Calculated properties

| compound | system | method | remark | squared thickness-mode coupling factor k_t² [%] |
|---|---|---|---|---|
| Al0.75Sc0.25N (wurtzite), Zn content 4.17% and Zr content 4.17% of cation sites | stress-free, one quasi-random Al32Sc12Zr2Zn2N48 cell | hybrid DFT (HSE06) | the same calculation in r2SCAN+rVV10 missed its lab check | 18.0 |